DFT results

compound, space group, system, theory, remark, result
gas-phase dissociative electron attachment e⁻ + InMe(vinyl) → InMe⁻ + C2H3, -, -, r2SCAN-D4//ωB97X-D3(BJ), not checked against measurements, thermochemical threshold energy at 0 K 1.10 eV
dissociation of adsorbed Ni(CH3N(CH2)CH2CH2N(CH3)CH3)Cl2 into adsorbed NiCl2 and adsorbed CH3N(CH2)CH2CH2N(CH3)CH3 on Ni/Si-terminated NiSi(111), -, -, RPBE//rev-vdW-DF2, "the barrier may be far too high, as the path may not begin at the reactant's lowest pose; no saddle, as the path falls straight to the products", energy of the proposed path's top above the adsorbed reactant 0.30 eV
"H transfer from adsorbed N2H4 to adsorbed acac, giving Hacac* + NH2NH*, on Cu(111)", -, "Hacac: acetylacetone (enol), acac: acetylacetonate", r2SCAN+rVV10//rev-vdW-DF2, not checked against measurements, reaction energy (each species adsorbed separately) 0.09 eV
V_O in W(110)/a-Al2O3/W(110), -, "in a-Al2O3, 7.2 Å from the outermost atomic plane of the electrode at interface 1, coordinated by 3 Al, 8.8×10¹³ cm⁻²", r2SCAN, one site in one model; unstable Bader basins, number of Bader electrons that the electrode gains from the defect 0.00
gaseous SnMe(NMe2), -, name: (dimethylamido)(methyl)tin, binary-encounter-Bethe (BEB) theory on Hartree-Fock orbitals with an ωB97M-V threshold, not checked against measurements, peak total electron-impact ionization cross section 15.2 Å²; electron energy at the peak of the ionization cross section 67 eV
reaction Zn(C2H5)(dmap)* → Zn(dmap)* + C2H5* on Ni(111), -, dmap: 1-dimethylamino-2-propoxide, rev-vdW-DF2, this method missed its lab check, activation barrier from the adsorbed reactant 0.29 eV; energy of the transition state relative to the gas-phase reactant -2.02 eV
ZnO (P63mc) with Nb on 2.78% of the Zn sites (1.2×10²¹ cm⁻³), -, "periodic array of neutral dopants, at the undoped r2SCAN lattice, site symmetry m, no spin-orbit coupling", TASK on r2SCAN geometries, "not checked against measurements; another form is close in energy, and other methods may prefer it", Fermi level above the conduction band edge (undoped host with as many electrons in jellium) 1.150 eV
gaseous GeCl(NMe2)2⁺, -, "singlet, cation of: chlorobis(dimethylamido)germanium", ωB97X-D3(BJ), -, zero-point energy 4.598 eV
gas-phase reaction GaMe3 + HF → GaMe2F + CH4, -, -, transition-state theory on CCSD(T)//PBE0-D3(BJ), not checked against measurements; the barrier from the reactants' complex may be much higher, log10 of the rate per molecule in s⁻¹ under 100 Pa of the co-reactant (200 °C) 0.4; log10 of the rate per molecule in s⁻¹ under 100 Pa of the co-reactant (300 °C) 0.9; log10 of the rate per molecule in s⁻¹ under 100 Pa of the co-reactant (400 °C) 1.2
the reaction AlCpI* → AlI* + (Cp)* on Al/Rh-terminated RhAl(110), -, -, harmonic transition-state theory on RPBE//rev-vdW-DF2, -, "log10 of the forward rate constant in s⁻¹ (200 °C) 11.3; log10 of the forward rate constant in s⁻¹ (300 °C) 11.7; log10 of the forward rate constant in s⁻¹ (400 °C) 12.0; log10 of the backward rate constant in s⁻¹ (300 °C, per site at unit coverages) 9.7"
AlN, -, "hafnium-on-aluminum substitution (Hf_Al), direction-averaged, q = +1, n_def = 1e20 cm⁻³, carrier-phonon scattering not included", PBEsol (partly with r2SCAN force constants) + T-matrix and Boltzmann transport, the same calculation in r2SCAN missed its lab check on dopants that give free carriers, lattice thermal conductivity at 300 K (with only the defect's mass change) 113 W/(m K)
bimolecular oxidative-addition reaction between RuCl2(CO)2(g) and NH3(g) producing RuH(NH2)Cl2(CO)2(g), -, -, ωB97X-D3(BJ), -, Hirshfeld charge on the Ru in the product 0.42 e
low-density non-crystalline InGaZnO4 (mass density 5.24 g/cm³), -, "Zn atom (bonded to 5 O; 3.93 Å from the defect) at an O vacancy holding one H (charge +1; as H on metal; the missing O was bonded to 2 In, 1 Ga and 1 Zn; nearest metals Ga at 1.8 Å, Zn at 2.0 Å, In at 2.5 Å, In at 3.1 Å and In at 3.7 Å)", LAK on r2SCAN geometries, such values missed their lab check; a learned potential made the glass, quadrupole coupling C_Q of ⁶⁷Zn 5.9 MHz
antipolar orthorhombic (Pbca) Hf0.5Zr0.5O2 with Ca on 6.25% of the cation sites and W on 6.25% of the cation sites, -, "stress-free, one quasi-random Hf14Zr14Ca2W2O64 cell", r2SCAN+rVV10, -, volume per cation site 33.36 Å³
ScPtZn, Cmcm, "r2SCAN structure, axes a < c < b", HSE06, -, ballistic conductance per area (across the (001) plane) 0.556 ×10¹⁵ S/m²; ballistic conductance per area (across the (100) plane) 0.677 ×10¹⁵ S/m²; ballistic conductance per area (across the (010) plane) 0.437 ×10¹⁵ S/m²; ballistic conductance per area (across the (110) plane) 0.655 ×10¹⁵ S/m²; ballistic conductance per area (across the (101) plane) 0.626 ×10¹⁵ S/m²; ballistic conductance per area (across the (011) plane) 0.514 ×10¹⁵ S/m²
clean (0001) surface of ruthenium, -, "reaction Ru(EtCp)2 → C14H17Ru* + H* (by C-H scission; Ru(EtCp)2 = bis(ethylcyclopentadienyl)ruthenium) at a full inhibitor layer of HCOOH (bound by HCOOH → CHO2* + ½ H2; 7.6 per nm²), A = 1.57 nm², P = 10 Pa", transition-state theory on r2SCAN+rVV10, "not checked against measurements; from a constrained structure, not a true saddle; with estimated vibrations", Arrhenius activation energy of the reaction from the adsorbed state (250 °C) 3.03 eV; log10 of the prefactor of the reaction from the adsorbed state in s⁻¹ (250 °C) 12.8; log10 of the rate constant of the reaction from the adsorbed state in s⁻¹ (250 °C) -16.3; log10 of the reaction probability per collision (250 °C) -26.8
Os2Al3, #139, "off-stoichiometric, +0.2 at.% Os", RPBE + dilute-defect thermodynamics, the same calculation in r2SCAN missed its lab check on diffusion in compounds; uses lower magnetic states in which it wasn't relaxed, "effective activation energy at 300 °C of diffusion by the Al vacancy, formation plus migration (in the basal plane) 2.53 eV; effective activation energy at 300 °C of diffusion by the Al antisite-vacancy pair, formation plus migration (in the basal plane) 6.71 eV; effective activation energy at 300 °C of diffusion by the Os antisite-vacancy pair, formation plus migration (in the basal plane) 2.45 eV; effective activation energy at 300 °C of diffusion by the Al interstitial, formation plus migration (in the basal plane) 5.33 eV"
free pair of neutral niobium and tungsten atoms, -, "pair energy minus the sum of the isolated-atom energies, lowest state found", scalar-relativistic Hartree-Fock, not checked against measurements, interaction energy (0.35 Å apart) 10187.0 eV; interaction energy (0.4 Å apart) 6990.0 eV; interaction energy (0.45 Å apart) 4900.2 eV; interaction energy (0.5 Å apart) 3450.5 eV; interaction energy (0.6 Å apart) 1819.3 eV; interaction energy (0.7 Å apart) 1038.6 eV
GaAs, -, molybdenum interstitial (Mo_i), HSE06, a lower state may be missing; this method missed its lab check on levels, zero phonon line (hole capture at charge 0) 0.83 eV; relaxation energy (hole capture at charge 0) 0.17 eV; mean phonon energy (hole capture at charge 0) 25 meV; lower bound on the Huang Rhys factor (hole capture at charge 0) 7.1; classical barrier to nonradiative capture (hole capture at charge 0) 0.61 eV; emission peak if radiative (hole capture at charge 0) 0.65 eV
gas-phase reaction CH3NHCN → CH3 + NHCN, -, -, r2SCAN-D4//PBE0-D3(BJ), -, reaction enthalpy at 298 K 274.5 kJ/mol
the aqueous cleavage of the Hf-O bond of Hf(OH)3-OY(OH)2(H2O) (a cluster model of doped or mixed HfO2) by water, -, "3 further explicit waters, in pure water, hydrolysis", ωB97M-V/SMD//B3LYP-D4, "this method missed its lab check; the metal has fewer neighbors than in many solids, so may react far more easily than its film; the metal may hold too few waters; ωB97M-V's barriers on metals are below measured ones; forms with a further bridge, which can be much lower, were left out", gas-phase electronic part of the Gibbs energy barrier at 25 °C 82.9 kJ/mol; continuum solvation part of the Gibbs energy barrier at 25 °C -30.6 kJ/mol; zero-point part of the Gibbs energy barrier at 25 °C 4.0 kJ/mol; thermal enthalpy part of the Gibbs energy barrier at 25 °C -4.9 kJ/mol; entropic (-TΔS) part of the Gibbs energy barrier at 25 °C 10.3 kJ/mol
Si, -, "defect pair of an iron interstitial and a substitutional indium dopant (Fe_i–In_Si), charge +1, spin 2, about Cs symmetry, nucleus: Si with 3 Si at 2.34 to 2.38 Å, 1 Fe at 2.41 Å and 1 In at 2.65 Å, 2.41 Å from the atom with the most spin, mean of 2 alike", HSE06, the isotropic part lacks core polarization, isotropic ²⁹Si hyperfine coupling a -3.11 MHz; axial ²⁹Si hyperfine coupling b (A∥ = a + 2b) -3.45 MHz
an isolated pair of neutral Ca and Zn atoms, -, "lowest electronic state found, relative to the separate atoms", scalar-relativistic CCSD(T), not checked against measurements, interaction energy (0.2 Å apart) 11116.9 eV; interaction energy (0.25 Å apart) 6787.5 eV; interaction energy (0.35 Å apart) 2963.5 eV; interaction energy (0.4 Å apart) 2107.7 eV; interaction energy (0.45 Å apart) 1546.8 eV; interaction energy (0.5 Å apart) 1119.1 eV
aqueous-phase silicon–oxygen bond cleavage by HF in hydrogen silsesquioxane modeled as the SiH(OSiH3)2–OSiH3 cluster, -, "associative attack at 1 molar etchant, with 3 more water molecules included explicitly", r2SCAN-D4/SMD//B3LYP-D4, "this method missed its lab check; in ωB97M-V/SMD it lies below a neighboring minimum, so is no barrier from that side", "Gibbs energy of the second transition state relative to the separated reactants (H transfer, 25 °C) 40.6 kJ/mol"